Calculated properties

According to PET-OMAD-S (machine-learned potential), In2PAs (Cm, #8) has a cell volume per atom of 26.8 Å³ per atom.